Computed values

Task: estimate the r2SCAN result for triclinic Ir2 Ni2 Rh5 (P-1).
Answer: first-neighbor distance r(Ir–Ir) 2.61 Å, closest Ni–Rh contact distance 2.61 Å, closest Rh–Ir contact distance 2.62 Å and first-neighbor distance r(Rh–Rh) 2.65 Å

Q: What does r2SCAN give for hexagonal Cl3 La4 N1 S3 (P6₃mc)?
A: The VB1–VB2 splitting is 0.04 eV.

Task: estimate the r2SCAN result for orthorhombic Ag1 Al1 La1 Zn2 (Imm2).
Answer: 3d orbital population per Zn atom (occupied states) 10, centre of gravity of the occupied Zn 3d states with respect to the Fermi energy -7.31 eV, 3p orbital population per Al atom (occupied states) 2.9 and centre of gravity of the occupied Al 3p states with respect to the Fermi energy -2.15 eV

Q: What does r2SCAN give for Ca2ZnAsP (P21/m)?
A: The elastic constant C46 is 7.9 GPa.

Q: What does r2SCAN give for rhombohedral cesium iodate (R3m)?
A: The closest I–O contact distance is 1.81 Å and the closest Cs–O contact distance is 3.23 Å.

Q: What does r2SCAN with spin–orbit coupling give for Ag2HfS3 (Cmce)?
A: The spin splitting of the valence band is 0.00 meV, the spin-splitting parameter α of the valence band is 0.00 eV Å, the conduction-band spin splitting Δc is 0.00 meV and the CB spin-splitting coefficient α is 0.00 eV Å.

Task: estimate the r2SCAN result for orthorhombic Au2 In6 Pd1 (Immm).
Answer: elastic constant C11 115 GPa, elastic constant C12 63.1 GPa, elastic constant C13 56.5 GPa, elastic constant C22 107 GPa, elastic constant C23 63.3 GPa and elastic constant C33 115 GPa

Q: What does r2SCAN give for monoclinic Pd4 Si3 Sm4 (C2/c)?
A: The 5d orbital population per Sm atom (occupied states) is 2.1, the centre of gravity of the occupied Sm 5d states with respect to the Fermi energy is -2.59 eV, the 4d orbital population per Pd atom (occupied states) is 9.2, the centre of gravity of the occupied Pd 4d states with respect to the Fermi energy is -3.81 eV, the 3p orbital population per Si atom (occupied states) is 3.0 and the centre of gravity of the occupied Si 3p states with respect to the Fermi energy is -2.91 eV.

Task: estimate the r2SCAN+rVV10 result for monoclinic Cu2 Ni1 Te3 (P2₁/m).
Answer: imaginary dielectric function ε2 (interband only) at 0.5 eV 60, imaginary dielectric function ε2 (interband only) at 0.75 eV 38, imaginary dielectric function ε2 (interband only) at 1 eV 36, imaginary dielectric function ε2 (interband only) at 1.25 eV 23, imaginary dielectric function ε2 (interband only) at 1.5 eV 15 and imaginary dielectric function ε2 (interband only) at 2 eV 8.1

Q: What does r2SCAN give for Fr2BaZn3F12 (R-3m)?
A: The magnetization is 0.077 T and the spin polarization at EF is -100 %.

Task: estimate the r2SCAN+U+rVV10 result for orthorhombic sodium tetrachloroferrate (P2₁2₁2₁).
Answer: Bader partial charge averaged over Na sites 0.90 e, Bader partial charge averaged over Fe sites 1.62 e and Bader partial charge averaged over Cl sites -0.63 e

Q: What does r2SCAN+rVV10 shifted to the HSE06 gap give for hexagonal Al1 Na3 P4 Sr3 (P6₃mc)?
A: The computed blueshift of the absorption onset from the bandgap is 0.21 eV, the direct absorption edge (α = 10 μm⁻¹) is 2.85 eV, the direct absorption coefficient at 589 nm is 1.9 per μm and the ideal solar cell efficiency for a 0.5 μm thick absorber with direct absorption only is 21.3 %.

Task: estimate the r2SCAN+U result for cubic O4 Ti1 V2 (Fd-3m).
Answer: electron effective mass for density of states calculations 8.9 m0, Nc at 300 K 6.7e+20 per cm³, E(next same-spin CB) − E(lowest CB) 0.00 eV, hole effective mass 11 m0, hole density-of-states effective mass 9.7 m0 and effective valence band density of states (300 K) 7.5e+20 per cm³

Q: What does r2SCAN+U give for Sr7CaCo4Fe4O24 (R3m)?
A: The closest Co–O contact distance is 1.89 Å, the closest Fe–O contact distance is 1.90 Å, the closest Ca–O contact distance is 2.62 Å and the closest Sr–O contact distance is 2.68 Å.

Q: What does r2SCAN+rVV10 give for rhombohedral Ac2 At2 Sn1 (R-3m)?
A: The VB1–VB2 splitting is 0.00 eV.

Task: estimate the r2SCAN+rVV10 result for orthorhombic Cs1 Na1 Se3 Ti1 (Cmcm).
Answer: cesium electric field gradient (Vzz) 7.31 ×10²¹ V/m², (Vxx − Vyy)/Vzz at the Cs site 0.48, magnitude of the Cs quadrupole coupling constant 0.607 MHz, frequency of the uppermost Cs NQR line 0.127 MHz, sodium electric field gradient (Vzz) 0.36 ×10²¹ V/m² and (Vxx − Vyy)/Vzz at the Na site 0.69